DFT results

r²SCAN gives NdRhSe$_{3}$ (P2$_{1}$/m) a ΔE$_{f}$ of -1.25 eV per atom. r²SCAN gives ZrIrIn (P-62m) a ΔE$_{f}$ of -0.73 eV per atom. rev-vdW-DF2 gives SbTe$_{2}$ (P-3m1) a ΔE$_{f}$ of -0.04 eV per atom. r²SCAN gives OsIr$_{4}$Ga$_{6}$Ge$_{2}$ (I4$_{1}$22) a ΔE$_{f}$ of -0.36 eV per atom.